DFT results

At the r2SCAN + SOC level, conduction-band electrons in TiSnO4 (Cmmm, no. 65) shows a peak relaxation-time-normalized power factor at 300 K of 3.3 ×10¹⁰ W/(m K² s), a peak relaxation-time-normalized power factor at 600 K of 8.8 ×10¹⁰ W/(m K² s) and a peak relaxation-time-normalized power factor at 900 K of 16 ×10¹⁰ W/(m K² s).